Q: What does DFT-r2SCAN give for a Ga atom (bonded to 4 O; 2.84 Å from the defect) at interstitial H (charge +1; as a hydroxyl; nearest metals Ga at 2.3 Å, Ga at 2.7 Å, In at 2.7 Å, Ga at 2.8 Å and Ga at 2.9 Å) in amorphous InGaO_x (In/Ga = 1/2) (remark: such values missed their lab check; a learned potential made the glass; includes a lasting rearrangement of the glass)?
A: The ⁷¹Ga quadrupolar coupling constant C_Q is 22.6 MHz and the electric-field-gradient (EFG) asymmetry η is 0.47.

Task: estimate the transition-state theory with Eckart tunneling on r2SCAN-D4//ωB97X-D3(BJ) result for the gas-phase formation of TiH(CH3)Cl2 and SiCl(CH3)3 from Ti(CH3)Cl3 and SiH(CH3)3 via ligand exchange (remark: not checked against measurements).
Answer: log₁₀[k∞(100 °C)/(cm³ molec⁻¹ s⁻¹)] -29.3, log₁₀[k∞(200 °C)/(cm³ molec⁻¹ s⁻¹)] -26.4, log₁₀[k∞(300 °C)/(cm³ molec⁻¹ s⁻¹)] -24.4 and log₁₀[k∞(400 °C)/(cm³ molec⁻¹ s⁻¹)] -23.0

Task: estimate the PBEsol on r2SCAN geometries result for vacancy-mediated migration of rhenium in Al3Ru2 (I4/mmm, tetragonal) (on Al's site, paired with a vacancy of Al) (remark: not checked against measurements).
Answer: vacancy–solute binding energy, positive for attraction 0.40 eV

Task: estimate the r2SCAN+rVV10 result for the reaction Br(g) → Br(surface) on Br-covered InP(110) at a coverage of 8.2 Br atoms/nm², starting from the clean surface (1.47 nm² cell) (remark: this method missed its lab check on metals; a rebuilt layer, which a real surface needn't reach).
Answer: avg. reaction energy, zero to current coverage -2.75 eV

Q: What does LDA on r2SCAN+rVV10 geometries give for a free-standing TiO2(001) thin film (rutile, P42/mnm, 10 cation layers) (2×2 cell, with 8 HF taken up on each face per 84 Å² cell) (remark: not checked against measurements; these methods wrongly put other TiO2 phases below rutile)?
A: The relative energy (bulk P42/mnm rutile plus free HF at 0 K taken as zero) is -343.5 meV per cation.

Q: What does DFT-HSE06 give for the tungsten interstitial (W_i) in Bi3SbTe6 (R-3m, rhombohedral) (an ordered alloy) (remark: a lower state may be missing; this method missed its lab check)?
A: The most positive stable charge is 3 e and the lowest stable charge state q is 0.00 e.

Task: estimate the DFT-r2SCAN result for vacancy-mediated migration of cadmium in AlNi (Pm-3m, cubic) (on Ni's site, paired with a vacancy of Ni) (remark: this method missed its lab check; an upper bound).
Answer: activation energy of diffusion at a fixed vacancy concentration 2.67 eV

Task: estimate the rev-vdW-DF2 result for Zn(C2H5)2 adsorbed on Ir(111) with an Cl precoverage of 6.8 nm⁻² (1.03 nm² cell) (remark: an adsorbed state may be short-lived; it may split as it lands).
Answer: net QTAIM charge on the adsorbate 0.49 e, ΔΦ_ads -0.40 eV and largest harmonic frequency of the adsorbed species 3066 cm⁻¹

Task: estimate the DFT-PBEsol result for a 3-atom Nb cluster on θ-TaN(0001), with a full layer of NH in the places of the next N (lowest form found, unreacted with the surface) (remark: the same calculation in r2SCAN+rVV10 missed its lab check; rests on an intact structure that is metastable against reacting with the surface; an idealized termination).
Answer: −E_form per atom of the adsorbed cluster, relative to isolated adatoms (positive = stable) -0.42 eV, energy to remove one atom from the cluster as an isolated adatom -0.83 eV and formation energy per metal atom (reference: bulk metal) 2.22 eV

Task: estimate the HSE06 ΔSCF on r2SCAN+rVV10 geometries result for a surface Zn atom (bonded to 3 O, and to N of the adsorbate; 1.1 Å below the adsorbate-free surface's top heavy atom; one of 2 alike) beside intact adsorbed Hf(NMe2)4 on hydroxylated wurtzite ZnO(0001), with 5.6 bridging OH per nm² (coverage 0.92 per nm²) (remark: its lab check passed, but had no case like this; the slab has an unscreened polarization field; the slab's own field lowers the top's lines by roughly 0.2 eV against the substrate's; a bond of the surface opens).
Answer: ΔEB(Zn 2p3/2) relative to the substrate line 0.11 eV

Q: What does G0W0@ωB97X-D3(BJ)//ωB97X-D3(BJ) give for gaseous Bi(NMe2) (name: (dimethylamido)bismuth) (remark: not checked against measurements; a ground state's spin is unsure)?
A: The ionization energy of occupied level 1, counted from the highest, degenerate levels grouped is 7.0 eV, the ionization energy of occupied level 2, counted from the highest, degenerate levels grouped is 8.0 eV, the ionization energy of occupied level 3, counted from the highest, degenerate levels grouped is 8.1 eV, the ionization energy of occupied level 4, counted from the highest, degenerate levels grouped is 9.1 eV, the ionization energy of occupied level 5, counted from the highest, degenerate levels grouped is 10.7 eV and the ionization energy of occupied level 6, counted from the highest, degenerate levels grouped is 11.1 eV.

Task: estimate the r2SCAN molecular dynamics result for one impact of a neutral 50 eV Ar atom on hydroxylated monoclinic HfO2(-111), with 2.3 terminal OH, 2.3 bridging OH and 2.3 H2O per nm² (incident along the normal, on a line that passes 1.16 Å from H 0.2 Å above the top and 1.18 Å from O 0.3 Å below the top, slab at 0 K, depths below the host's highest atom, negative above it) (remark: the total energy wasn't well conserved; one trajectory, not a mean).
Answer: potential energy gain after 28 fs 8.79 eV, potential energy gain after 34.3 fs 18.79 eV, potential energy gain after 43.5 fs 28.17 eV, potential energy gain after 68.4 fs 24.52 eV, potential energy gain after 108.6 fs 27.74 eV and potential energy gain after 137.6 fs 22.86 eV

Q: What does DFT-r2SCAN give for Mo substituting for Al at the (211) twin boundary in θ-CuAl2 (substituting for Al 2.8 Å from the boundary plane, one solute atom per 0.74 nm²) (remark: not checked against measurements)?
A: The E_seg relative to a substitutional site in bulk CuAl2 (negative if bound) is -0.26 eV.

Q: What does DFT-r2SCAN give for a Zn atom (bonded to 5 O; 3.57 Å from the defect) at an O vacancy holding one H (charge -1; as H on metal; the missing O was bonded to 1 Ga and 2 Zn; nearest metals Zn at 1.5 Å, Zn at 2.1 Å, Ga at 2.7 Å, Ga at 2.9 Å and Ga at 3.4 Å) in amorphous GaZnO_x (Ga/Zn = 1/1) (remark: such values missed their lab check; a learned potential made the glass; metals trap two of the electrons)?
A: The C_Q(⁶⁷Zn) is -14.2 MHz and the electric-field-gradient (EFG) asymmetry η is 0.41.

Q: What does optB86b-vdW on r2SCAN geometries give for vacancy-mediated migration of bismuth in AlSc (Pm-3m, cubic) (starting from Bi on Sc's site and a vacancy of Sc, whose lowest pair has Bi moved to Al's site, rich limits set by the pure elements or spontaneous vacancies, ignoring other compounds) (remark: the same calculation in r2SCAN missed its lab check; the whole cell distorts, so it may depend on the cell's size; may not be converged with the cell's size; an upper bound; diffusion in real samples may be far faster)?
A: The diffusion activation energy at the equilibrium vacancy concentration under Sc-rich conditions is 2.04 eV and the diffusion activation energy at the equilibrium vacancy concentration under Al-rich conditions is 1.09 eV.

Task: estimate the DFT-PBEsol result for (Li, F)-codoped rock-salt MgO (2 Li replacing Mg, 2 F replacing O, 16 formula units) (lowest arrangement found, stress-free, space group Fmmm, pseudocubic axes a ≤ b ≤ c) (remark: the same calculation in PBEsol on the r2SCAN+rVV10 structure missed its lab check).
Answer: ion-clamped dielectric constant in the a direction 3.03, ε^∞_bb 3.04 and high-frequency dielectric constant along c 3.04

Q: What does rev-vdW-DF2 give for SiH2I on Si-terminated Mo3Si(110) with 3.7 preadsorbed PF3 per nm² (1.35 nm² cell)?
A: The nearest surface Mo distance from adsorbate Si is 2.48 Å, the shortest Si-Si bond length at the adsorbate/surface interface is 2.56 Å, the nearest surface Mo distance from adsorbate H is 1.78 Å, the longest silicon-hydrogen bond length in the adsorbate is 1.83 Å and the d(Si–I) in the adsorbate is 2.59 Å.

Q: What does HSE06 on r2SCAN geometries give for an In atom (bonded to 5 O at 2.08 to 2.28 Å) in a-In–Ga–Zn–O with cation ratio In:Ga:Zn = 5:1:3 (defect-free, quenched sample 5) (remark: such values missed their lab check, which had only other elements; a learned potential made the glass; the sign means little, as η is near 1)?
A: The ¹¹⁵In NQCC (C_Q) is -134 MHz.

Task: estimate the r2SCAN+rVV10 result for a gain peak (mostly the Ge-H stretch of GeH3 bonded to Si; the higher in wavenumber of 2 such) in the infrared difference spectrum (after less before, reacting groups only, field normal to the surface, 20 cm-1 line width) of the step GeH4(g) → GeH3* + H* (at the two atoms of one dimer (bare Si and bare Sn)) on clean, 2×1-reconstructed (001) face of silicon (2.4 nm² cell) (remark: not checked against measurements; the product may have lower forms).
Answer: IR intensity gained per cell (single-line equivalent at equal height) 32 km/mol

Task: estimate the CCSD(T)//ωB97X-D3(BJ) result for the gas-phase dissociative electron attachment e⁻ + Si(NH2)(NMe2)2 → Si(NMe2)2 + NH2⁻ (remark: not checked against measurements).
Answer: thermochemical threshold at 0 K 1.73 eV

Task: estimate the rev-vdW-DF2 result for an ordered monolayer of the sulfonic acid C4H10O3S (R-SO3H → RSO3* + H*, R = butyl, H* on a surface anion) on bare (-111)-oriented monoclinic ZrO2 surface (2.25 molecules per nm², 1 per cell) (remark: not checked against measurements).
Answer: SAM formation energy per molecule vs the unfunctionalized surface and gas-phase precursor (negative if exothermic) -3.22 eV and ΔE_rxn per unit area (vs uncoated surface + gas, negative if exothermic) -7.3 eV/nm²

Q: What does binary-encounter-Bethe (BEB) theory on G0W0 levels//ωB97X-D3(BJ) give for gaseous SnCl4(NHMe2) (name: tetrachloro(dimethylamine)tin) (remark: this method missed its lab check)?
A: The maximum total electron-impact ionization cross section is 25.7 Å².

Q: What does DFT-r2SCAN give for the beryllium interstitial (Be_i) in rutile SnO2 (in the lowest form on its migration path) (remark: not checked against measurements)?
A: The triply degenerate eigenvalue of the elastic dipole tensor (q = +2, EF = Ev, > 0 for dilatation of the crystal) is 4.3 eV.

Q: What does DFT-r2SCAN give for an O atom (bonded to 1 In and 2 Ga; 3.88 Å from the defect) at an O vacancy holding two H (charge 0; as two H on metals; the missing O was bonded to 1 In, 1 Ga and 1 Zn; nearest metals Zn at 1.8 Å, Ga at 2.1 Å, In at 2.6 Å, Ga at 3.1 Å and Ga at 3.2 Å) in a-In–Ga–Zn–O with cation ratio In:Ga:Zn = 1:2:1 (remark: not checked against measurements; a learned potential made the glass; with the core hole its sign may differ)?
A: The initial-state O 1s core-level binding energy shift relative to the O average in the defect-free film is -0.17 eV and the ΔEB(O 1s, initial state) with respect to the same site in the defect-free cell is -0.04 eV.

Q: What does r2SCAN on HSE06 geometries give for La on Hf's site next to W on Hf's site in HfZrO4 (Pc) (polar orthorhombic phase, Hf and Zr in alternate (001) planes, charge -2, spin 3/2, about C1 symmetry, nucleus: Zr with 7 O at 2.08 to 2.22 Å, 3.43 Å from the atom with the most spin) (remark: hardly checked against measurements for such a metal; the isotropic part is numerically unsure by about 3 MHz; the isotropic part lacks core polarization; in a test radical the isotropic part was over 25% off the all-electron value)?
A: The isotropic hyperfine parameter a for zirconium-91 is -6.12 MHz.

Task: estimate the ωB97M-V//ωB97X-D3(BJ) result for the gas-phase protolysis TiHI3 + H2 → TiH2I2 + HI (remark: this method missed its lab check on transition metals' reaction enthalpies).
Answer: enthalpy of reaction at 298 K 164.2 kJ/mol, molar Gibbs energy change on reaction at 100 °C and a pressure of 1 bar 149.9 kJ/mol, molar Gibbs energy change on reaction at 200 °C and a pressure of 1 bar 145.5 kJ/mol, molar Gibbs energy change on reaction at 300 °C and a pressure of 1 bar 141.2 kJ/mol and molar Gibbs energy change on reaction at 400 °C and a pressure of 1 bar 136.8 kJ/mol

Q: What does transition-state theory on r2SCAN+rVV10 give for a lone N ad-atom on Zn(0001) (remark: this method missed its lab check on barriers)?
A: The adatom hop rate per path along the easy diffusion direction at 25 °C is 11000 s⁻¹, the adatom hop rate per path along the easy diffusion direction at 100 °C is 750000 s⁻¹, the adatom hop rate per path along the easy diffusion direction at 250 °C is 9.2e+07 s⁻¹ and the adatom hop rate per path along the easy diffusion direction at 400 °C is 1.3e+09 s⁻¹.

Q: What does DFT-r2SCAN give for S on C's site next to interstitial N in 4H-SiC (P63mc) (4H polytype, charge +1, on the C site with 4 Si at 1.88 to 1.90 Å, atom: Si with 3 C at 1.87 to 2.10 Å, 1 N at 1.90 Å and 1 S at 2.19 Å, 1.9 Å from the defect)?
A: The ground-state Bader charge of Si is 2.74 e and the change in Si Bader charge relative to the perfect crystal is 0.00 e.

Q: What does r2SCAN on r2SCAN+rVV10 geometries give for a Si atom (bonded to C and 3 Cl) of intact adsorbed SiMeCl3 on bare Rh(111) slab (coverage 1.01 per nm²) (remark: at best metastable, as a reacted form is lower)?
A: The ground-state Bader charge of Si is 2.83 e, the final-state partial charge on Si from Bader analysis, including the charge of the core hole is 1.91 e and the screening electrons gained by the adsorbate with the core hole (Bader count, which overstates charge transfer) is 0.67.

Q: What does rev-vdW-DF2//r2SCAN+rVV10 give for pyridine adsorbed on Ge(100)-(2×1), with one SH and one H on each dimer, and every SH on the same side of the row (coverage 0.78 per nm², reacted: C5H6N (with H from the surface, unbound)) (remark: not checked against measurements; other products may be lower)?
A: The energy of reactive adsorption from the gas phase, negative for exothermic adsorption is -0.70 eV.

Task: estimate the DFT-r2SCAN result for Al2MgO4 (Fd-3m, cubic) (spinel structure, in tension along [110], other stresses relaxed).
Answer: initial modulus of elasticity 288 GPa

Q: What does PBE0-D3(BJ)//ωB97X-D3(BJ) give for gaseous Ni(CO)2(NCMe) (name: (acetonitrile)dicarbonylnickel) (remark: not checked against measurements; the double hybrid and the other functionals disagree)?
A: The first vertical ionization energy is 8.05 eV and the IE_ad (rearranged cation structure) is 6.47 eV.